HSE06 gives a Si atom (bonded to 1 H at 1.48 Å, 1 O at 1.62 Å and 2 Si at 2.30 to 2.31 Å; bonded to the added H; 2.3 Å into the Si from the interface) at a regular Si-Si bond with added H (charge 0; spin moment 1 μB; 1.8 Å into the Si from the interface) in a stack of SiO$_2$ film on the Si(001) substrate in model 2 (remark: one small model of the interface; atoms move off their sites; the passivant doesn't stay bonded at the defect; the named bond stays whole, and another breaks) a net charge on Si from ground-state IAO population analysis of 0.70 e.